## beta-gallium(II) selenide (P63/mmc), S replacing Se, at the chemical potential limit most favorable to the defect
r2SCAN+rVV10 with HSE06 band edges results
formation energy with Fermi level in mid gap: 0.05 eV

## BaGe2 (Pnma), Ga on Ge's site, site 4c at 0.42 0.25 0.59, in the growth that favours it most
r2SCAN with HSE06 band edges results
formation energy with Fermi level in mid gap: 0.58 eV

## NbInSr2O6 (P21/c), N replacing O, crystallographic site 4e at (0.19, 0.21, 0.46), synthesis conditions most favoring the defect
r2SCAN with HSE06 band edges results
remark: further charges may be stable
formation energy with Fermi level in mid gap: 2.19 eV

## AlGaCu2Te4 (I-4), Ga-on-Al antisite defect, at the chemical potential limit most favorable to the defect
r2SCAN+rVV10 with HSE06 band edges results
formation energy with Fermi level in mid gap: 0.00 eV

## Bi2O2(SeO4) (Ccce), interstitial Li, in equilibrium with the phases into which the crystal would decompose
r2SCAN with HSE06 band edges results
remark: further charges may be stable
formation energy with Fermi level in mid gap: 1.63 eV

## La2(SeO3)3 (Pnma), La vacancy, in the growth that favours it most
r2SCAN with HSE06 band edges results
remark: further charges may be stable
formation energy with Fermi level in mid gap: 1.30 eV

## Sr4RhTaO8 (Cmmm), Sr on Rh's site, in the growth that favours it most
r2SCAN with HSE06 band edges results
remark: further charges may be stable
formation energy with Fermi level in mid gap: 2.04 eV

## Pb2ZrTiO6 (P4mm), interstitial H, in the growth that favours it most
r2SCAN with HSE06 band edges results
formation energy with Fermi level in mid gap: 0.49 eV

## ordered Bi2Se1.5S1.5 (Pmc21), N replacing Se, under growth conditions most conducive to the defect, on the 2a site at (0, 0.05, 0.71)
r2SCAN+rVV10 with HSE06 band edges results
remark: further charges may be stable
formation energy with Fermi level in mid gap: 2.86 eV

## InRbCs2P2 (Ibam), Mg replacing In, at the chemical potential limit most favorable to the defect
r2SCAN+rVV10 with HSE06 band edges results
remark: further charges may be stable
formation energy with Fermi level in mid gap: 0.72 eV

## PtNa2Se2 (Cmc21), Br replacing Se, under growth conditions most conducive to the defect, on the 4a site at (0, 0.22, 0.5)
r2SCAN with HSE06 band edges results
formation energy with Fermi level in mid gap: 1.81 eV

## Hf3O3N2 (Cm), C replacing N, under growth conditions most conducive to the defect, on the 2a site at (0.56, 0, 0.36)
r2SCAN with HSE06 band edges results
remark: further charges may be stable
formation energy with Fermi level in mid gap: 2.40 eV